First-principles data

Calculations on a K_Sr center in F5SrZn (space group #15) (sublattice concentration 1/4) with r2SCAN (remark: doubtful: the average over energy may be far from the value at the Fermi level itself, and can even change the other way) yield a near-Fermi-level density of states (DOS, window half-width ≈ 0.4 eV) of 0.684 states/eV per atom. Calculations on a neutral v_Mo center in MoRh2Zr3 (space group #123) (24-atom supercell) with r2SCAN yield a near-Fermi-level density of states (DOS, window half-width ≈ 0.4 eV) of 0.722 states/eV per atom. With rVV10, we obtain for a neutral Se_Pt center (site 3 of 4) in Pt2Se3Te (space group #156) (36-atom supercell) a near-Fermi-level density of states (DOS, window half-width ≈ 0.4 eV) of 0.335 states/eV per atom. Calculations on a Sn_V center (7-fold site) in S4V5 (space group #87) (sublattice concentration 1/15) with PBEsol yield a near-Fermi-level density of states (DOS, window half-width ≈ 0.4 eV) of 0.691 states/eV per atom. With PBEsol, we obtain for Cr substituting for Ti (site 4 of 5) in Hf2ZrTi5N8 (space group R3m) (6.67% Cr) a near-Fermi-level density of states (DOS, window half-width ≈ 0.4 eV) of 0.384 states/eV per atom and a spin polarization P close to the Fermi level of 0.95 %. Calculations on a neutral Fe vacancy in ZrFeGa5 (space group P4/mmm) (28-atom cell) with HSEsol yield a near-Fermi-level density of states (DOS, window half-width ≈ 0.4 eV) of 0.275 states/eV per atom. With mBEEF, we obtain for a neutral v_S center (site 7 of 7) in Mo3S7SeTi (space group #6) (24-atom supercell) a near-Fermi-level density of states (DOS, window half-width ≈ 0.4 eV) of 0.353 states/eV per atom. With rev-vdW-DF2, we obtain for HfV4Zr (space group #216) a near-Fermi-level density of states (DOS, window half-width ≈ 0.4 eV) of 1.781 states/eV per atom. Calculations on a Ge_Si center (9-fold site) in Si3Zr5 (space group #69) (sublattice concentration 1/12) with PBEsol yield a near-Fermi-level density of states (DOS, window half-width ≈ 0.4 eV) of 0.922 states/eV per atom. Calculations on a Fe_Hf center (6-fold site) in Hf3Si2 (space group #127) (sublattice concentration 1/18) with PBEsol yield a near-Fermi-level density of states (DOS, window half-width ≈ 0.4 eV) of 0.616 states/eV per atom, a spin polarization P close to the Fermi level of 0.06 %, a total spin magnetic moment of the cell of 1.441 μB and a largest atomic spin magnetic moment of 1.915 μB. Calculations on a Lu_Y center (12-fold site) in Cu4Si4Y3 (space group #12) (sublattice concentration 1/9) with HSE06 yield a near-Fermi-level density of states (DOS, window half-width ≈ 0.4 eV) of 0.180 states/eV per atom. Calculations on a neutral Va_V center (site 2 of 2) in monoclinic C5V6 (space group #12) (33-atom supercell) with r2SCAN yield a near-Fermi-level density of states (DOS, window half-width ≈ 0.4 eV) of 0.426 states/eV per atom.